DFT results

According to GGA-PBEsol, ordered In0.5Al0.5Sb (P3m1) (under biaxial strain of -0.5% in the (0001) plane) has a harmonic average of the effective mass of holes over crystal directions of 0.087 mₑ, an energy relative to the unstrained structure of 0.696 meV atom⁻¹ and a direction-averaged in-plane stress σip (positive for tension) of -0.524 GPa.
According to r²SCAN+rVV10, La2TiGaO6 (P4/mmm) (at 5 GPa) has a net magnetization of 0.08 μ_B/atom.
According to r²SCAN, ZrSnTe4 (Cmmm) has an average volume per atom of 34.6 A^3/atom.
At the GGA-PBE level, BaSrHfSnO6 (Pmmm) (+0.8% strain applied along the [010] axis) shows an electron effective mass m* of 0.34 mₑ.